Computed values

alpha-Ga2O3 (R-3c), As on O's site, charge -1, no free-carrier scattering, 1e20 defects/cm³, averaged over directions
functional: r²SCAN + T-matrix and Boltzmann transport
remark: this method missed its lab check on dopants that give free carriers
κ_lat at 300 K with the defects modeled as pure mass disorder: 15.8 W/m-K

GaP, copper incorporated on the gallium sublattice, charge -2, no free-carrier scattering, 1e20 defects/cm³
functional: HSE06 (partly with r²SCAN force constants) + T-matrix and Boltzmann transport
remark: the same calculation in r2SCAN missed its lab check on dopants that give free carriers; the defect's scattering is probably a little low; the change in the bonds probably reaches beyond the atoms calculated
300 K lattice thermal conductivity with phonon MFPs boundary-limited to 20 nm: 7.36 W/m-K
300 K lattice thermal conductivity with phonon MFPs boundary-limited to 100 nm: 18.7 W/m-K
300 K lattice thermal conductivity with phonon MFPs boundary-limited to 1000 nm: 46.0 W/m-K

cubic diamond (C), substitutional bromine, charge +1, no free-carrier scattering, 1e20 defects/cm³
functional: r²SCAN + T-matrix and Boltzmann transport
remark: this method missed its lab check on dopants that give free carriers
300 K lattice thermal conductivity with phonon MFPs boundary-limited to 20 nm: 58.0 W/m-K
300 K lattice thermal conductivity with phonon MFPs boundary-limited to 100 nm: 137 W/m-K
300 K lattice thermal conductivity with phonon MFPs boundary-limited to 1000 nm: 226 W/m-K

GaAs, zinc incorporated on the gallium sublattice, charge -1, no free-carrier scattering, 1e20 defects/cm³
functional: HSE06 (partly with r²SCAN force constants) + T-matrix and Boltzmann transport
remark: the same calculation in r2SCAN missed its lab check on dopants that give free carriers; the defect's scattering is probably a little low; the change in the bonds probably reaches beyond the atoms calculated
300 K lattice thermal conductivity with phonon MFPs boundary-limited to 20 nm: 6.81 W/m-K
300 K lattice thermal conductivity with phonon MFPs boundary-limited to 100 nm: 15.2 W/m-K
300 K lattice thermal conductivity with phonon MFPs boundary-limited to 1000 nm: 29.1 W/m-K

GaSb, phosphorus incorporated on the antimony sublattice, neutral
functional: r²SCAN + T-matrix and Boltzmann transport
remark: this method missed its lab check
phonon thermal conductivity at 300 K and a defect density of 1 × 10¹⁷ cm⁻³: 36.2 W/m-K
phononic thermal conductivity at 300 K with 1 × 10¹⁸ defects per cubic centimeter: 36.1 W/m-K
phonon thermal conductivity at 300 K and a defect density of 1 × 10¹⁹ cm⁻³: 34.6 W/m-K
lattice contribution to the thermal conductivity at 300 K with 1 × 10²⁰ defects per cm³: 26.1 W/m-K
lattice thermal conductivity κ_L (300 K, 1e21 defects/cm³): 11.3 W/m-K

α-Al2O3 (R-3c), P on Al's site, charge +2, no free-carrier scattering, 1e20 defects/cm³, averaged over directions
functional: HSE06 (partly with r²SCAN force constants) + T-matrix and Boltzmann transport
remark: the same calculation in r2SCAN missed its lab check on dopants that give free carriers; the defect's scattering is probably a little low
lattice thermal conductivity at 300 K with defect scattering from force-constant changes only: 33.4 W/m-K

Si, interstitial tungsten, neutral
functional: PBEsol (partly with r²SCAN force constants) + T-matrix and Boltzmann transport
remark: the same calculation in r2SCAN missed its lab check; from a small supercell, whose images affect the defect strongly
phonon thermal conductivity at 300 K and a defect density of 1 × 10¹⁷ cm⁻³: 130 W/m-K
phononic thermal conductivity at 300 K with 1 × 10¹⁸ defects per cubic centimeter: 123 W/m-K
phonon thermal conductivity at 300 K and a defect density of 1 × 10¹⁹ cm⁻³: 90.1 W/m-K
lattice contribution to the thermal conductivity at 300 K with 1 × 10²⁰ defects per cm³: 40.1 W/m-K

Ge, substitutional magnesium, charge -2, no free-carrier scattering, 1e20 defects/cm³
functional: PBEsol (partly with r²SCAN force constants) + T-matrix and Boltzmann transport
remark: the same calculation in r2SCAN missed its lab check on dopants that give free carriers; the host's gap nearly or wholly closes in this functional; sensitive to a small gap between the defect's levels
300 K lattice thermal conductivity with phonon MFPs boundary-limited to 20 nm: 5.64 W/m-K
300 K lattice thermal conductivity with phonon MFPs boundary-limited to 100 nm: 10.0 W/m-K
300 K lattice thermal conductivity with phonon MFPs boundary-limited to 1000 nm: 15.8 W/m-K

wurtzite ZnO (P63mc), Fe on Zn's site, charge +1, 5 unpaired electrons, no free-carrier scattering, averaged over directions
functional: HSE06 (partly with r²SCAN force constants) + T-matrix and Boltzmann transport
remark: the same calculation in r2SCAN missed its lab check on dopants that give free carriers; the defect's scattering is probably a little low; leaves out scattering by the defect's spin or reorientation
phonon thermal conductivity at 300 K and a defect density of 1 × 10¹⁷ cm⁻³: 54.1 W/m-K
phononic thermal conductivity at 300 K with 1 × 10¹⁸ defects per cubic centimeter: 54.1 W/m-K
phonon thermal conductivity at 300 K and a defect density of 1 × 10¹⁹ cm⁻³: 53.7 W/m-K
lattice contribution to the thermal conductivity at 300 K with 1 × 10²⁰ defects per cm³: 50.2 W/m-K
lattice thermal conductivity κ_L (300 K, 1e21 defects/cm³): 34.7 W/m-K

MgO, beryllium incorporated on the magnesium sublattice, neutral, Be relaxed off the site
functional: HSE06 (partly with r²SCAN force constants) + T-matrix and Boltzmann transport
remark: the same calculation in r2SCAN missed its lab check
phonon thermal conductivity at 300 K and a defect density of 1 × 10¹⁷ cm⁻³: 54.8 W/m-K
phononic thermal conductivity at 300 K with 1 × 10¹⁸ defects per cubic centimeter: 54.7 W/m-K
phonon thermal conductivity at 300 K and a defect density of 1 × 10¹⁹ cm⁻³: 53.4 W/m-K
lattice contribution to the thermal conductivity at 300 K with 1 × 10²⁰ defects per cm³: 44.5 W/m-K
lattice thermal conductivity κ_L (300 K, 1e21 defects/cm³): 25.5 W/m-K

cubic BN, antimony incorporated on the boron sublattice, charge +1, 1 unpaired electron, no free-carrier scattering
functional: PBEsol (partly with r²SCAN force constants) + T-matrix and Boltzmann transport
remark: the same calculation in r2SCAN missed its lab check on dopants that give free carriers; the defect's scattering is probably a little low; leaves out scattering by the defect's spin or reorientation; from a small supercell, whose images affect the defect strongly
phonon thermal conductivity at 300 K and a defect density of 1 × 10¹⁷ cm⁻³: 861 W/m-K
phononic thermal conductivity at 300 K with 1 × 10¹⁸ defects per cubic centimeter: 816 W/m-K
phonon thermal conductivity at 300 K and a defect density of 1 × 10¹⁹ cm⁻³: 638 W/m-K
lattice contribution to the thermal conductivity at 300 K with 1 × 10²⁰ defects per cm³: 258 W/m-K
lattice thermal conductivity κ_L (300 K, 1e21 defects/cm³): 59.3 W/m-K

β-Si3N4 (P63/m), Nb on Si's site, charge +1, no free-carrier scattering, averaged over directions
functional: HSE06 (partly with r²SCAN force constants) + T-matrix and Boltzmann transport
remark: the same calculation in r2SCAN missed its lab check on dopants that give free carriers; the defect's scattering is probably a little low; may not be converged in the phonon mesh; this method makes the pure crystal's conductivity far too high
phonon thermal conductivity at 300 K and a defect density of 1 × 10¹⁷ cm⁻³: 203 W/m-K
phononic thermal conductivity at 300 K with 1 × 10¹⁸ defects per cubic centimeter: 196 W/m-K
phonon thermal conductivity at 300 K and a defect density of 1 × 10¹⁹ cm⁻³: 156 W/m-K
lattice contribution to the thermal conductivity at 300 K with 1 × 10²⁰ defects per cm³: 76.5 W/m-K

InAs, interstitial silicon, charge +2, no free-carrier scattering, 1e20 defects/cm³
functional: PBEsol (partly with r²SCAN force constants) + T-matrix and Boltzmann transport
remark: the same calculation in r2SCAN missed its lab check on dopants that give free carriers; the defect's scattering is probably a little low; the host's gap nearly or wholly closes in this functional
κ_L (300 K, massless defect, IFC perturbation only): 13.9 W/m-K

GaN, hydrogen incorporated on the nitrogen sublattice, neutral, H relaxed off the site, like an interstitial beside a vacancy, 1e20 defects/cm³, averaged over directions
functional: PBEsol (partly with r²SCAN force constants) + T-matrix and Boltzmann transport
remark: the same calculation in r2SCAN missed its lab check; from a small supercell, whose images affect the defect strongly
300 K lattice thermal conductivity with phonon MFPs boundary-limited to 20 nm: 15.5 W/m-K
300 K lattice thermal conductivity with phonon MFPs boundary-limited to 100 nm: 30.7 W/m-K
300 K lattice thermal conductivity with phonon MFPs boundary-limited to 1000 nm: 47.8 W/m-K

AlAs, cobalt incorporated on the aluminum sublattice, charge -1, 3 unpaired electrons, no free-carrier scattering, 1e20 defects/cm³
functional: r²SCAN + T-matrix and Boltzmann transport
remark: this method missed its lab check on dopants that give free carriers; the defect's scattering is probably a little low; leaves out scattering by the defect's spin or reorientation
lattice thermal conductivity at 300 K with defect scattering from force-constant changes only: 79.7 W/m-K

4H-SiC, iridium incorporated on the silicon sublattice, 4H polytype, hexagonal (h) Si site, charge +1, no free-carrier scattering, averaged over directions
functional: HSE06 (partly with r²SCAN force constants) + T-matrix and Boltzmann transport
remark: the same calculation in r2SCAN missed its lab check on dopants that give free carriers; the defect's scattering is probably a little low; from a small supercell, whose images affect the defect strongly
phonon thermal conductivity at 300 K and a defect density of 1 × 10¹⁷ cm⁻³: 464 W/m-K
phononic thermal conductivity at 300 K with 1 × 10¹⁸ defects per cubic centimeter: 426 W/m-K
phonon thermal conductivity at 300 K and a defect density of 1 × 10¹⁹ cm⁻³: 318 W/m-K
lattice contribution to the thermal conductivity at 300 K with 1 × 10²⁰ defects per cm³: 145 W/m-K

GaInZnO4 (No. 160), calcium incorporated on the gallium sublattice, ordered model, charge -1, no free-carrier scattering, 1e20 defects/cm³, averaged over directions
functional: r²SCAN + T-matrix and Boltzmann transport
remark: this method missed its lab check on dopants that give free carriers; the defect's scattering is probably a little low; the real, disordered material conducts heat much less well
lattice thermal conductivity at 300 K with defect scattering from force-constant changes only: 21.7 W/m-K

bixbyite In2O3, chlorine incorporated on the oxygen sublattice, charge +1, no free-carrier scattering, 1e20 defects/cm³
functional: PBEsol (partly with r²SCAN force constants) + T-matrix and Boltzmann transport
remark: the same calculation in r2SCAN missed its lab check on dopants that give free carriers
κ_lat at 300 K with the defects modeled as pure mass disorder: 12.8 W/m-K

zinc-blende AlP (F-43m), Sn on P's site, charge -1, no free-carrier scattering, 1e20 defects/cm³
functional: r²SCAN + T-matrix and Boltzmann transport
remark: this method missed its lab check on dopants that give free carriers; the defect's scattering is probably a little low
300 K lattice thermal conductivity with phonon MFPs boundary-limited to 20 nm: 10.5 W/m-K
300 K lattice thermal conductivity with phonon MFPs boundary-limited to 100 nm: 19.8 W/m-K
300 K lattice thermal conductivity with phonon MFPs boundary-limited to 1000 nm: 30.2 W/m-K

rutile GeO2, arsenic incorporated on the germanium sublattice, charge +1, no free-carrier scattering, averaged over directions
functional: HSE06 (partly with r²SCAN force constants) + T-matrix and Boltzmann transport
remark: the same calculation in r2SCAN missed its lab check on dopants that give free carriers; the defect's scattering is probably a little low; the change in the bonds probably reaches beyond the atoms calculated
phonon thermal conductivity at 300 K and a defect density of 1 × 10¹⁷ cm⁻³: 52.5 W/m-K
phononic thermal conductivity at 300 K with 1 × 10¹⁸ defects per cubic centimeter: 52.4 W/m-K
phonon thermal conductivity at 300 K and a defect density of 1 × 10¹⁹ cm⁻³: 52.3 W/m-K
lattice contribution to the thermal conductivity at 300 K with 1 × 10²⁰ defects per cm³: 50.6 W/m-K
lattice thermal conductivity κ_L (300 K, 1e21 defects/cm³): 40.6 W/m-K

AlSb, phosphorus incorporated on the aluminum sublattice, neutral, 1e20 defects/cm³
functional: r²SCAN + T-matrix and Boltzmann transport
remark: this method missed its lab check
300 K lattice thermal conductivity with phonon MFPs boundary-limited to 20 nm: 4.34 W/m-K
300 K lattice thermal conductivity with phonon MFPs boundary-limited to 100 nm: 8.35 W/m-K
300 K lattice thermal conductivity with phonon MFPs boundary-limited to 1000 nm: 13.3 W/m-K

wurtzite AlN (P63mc), Mg on Al's site, charge -1, no free-carrier scattering, 1e20 defects/cm³, averaged over directions
functional: HSE06 (partly with r²SCAN force constants) + T-matrix and Boltzmann transport
remark: the same calculation in r2SCAN missed its lab check on dopants that give free carriers; the defect's scattering is probably a little low
lattice thermal conductivity at 300 K with defect scattering from force-constant changes only: 265 W/m-K

zinc-blende ZnSe (F-43m), B on Zn's site, charge +1, no free-carrier scattering, 1e20 defects/cm³
functional: HSE06 (partly with r²SCAN force constants) + T-matrix and Boltzmann transport
remark: the same calculation in r2SCAN missed its lab check on dopants that give free carriers; the defect's scattering is probably a little low
300 K lattice thermal conductivity with phonon MFPs boundary-limited to 20 nm: 3.44 W/m-K
300 K lattice thermal conductivity with phonon MFPs boundary-limited to 100 nm: 6.44 W/m-K
300 K lattice thermal conductivity with phonon MFPs boundary-limited to 1000 nm: 10.6 W/m-K

zinc-blende BP (F-43m), Hf on B's site, charge +1, Hf relaxed off the site, no free-carrier scattering
functional: PBEsol (partly with r²SCAN force constants) + T-matrix and Boltzmann transport
remark: the same calculation in r2SCAN missed its lab check on dopants that give free carriers; from a small supercell, whose images affect the defect strongly
phonon thermal conductivity at 300 K and a defect density of 1 × 10¹⁷ cm⁻³: 486 W/m-K
phononic thermal conductivity at 300 K with 1 × 10¹⁸ defects per cubic centimeter: 435 W/m-K
phonon thermal conductivity at 300 K and a defect density of 1 × 10¹⁹ cm⁻³: 280 W/m-K
lattice contribution to the thermal conductivity at 300 K with 1 × 10²⁰ defects per cm³: 96.6 W/m-K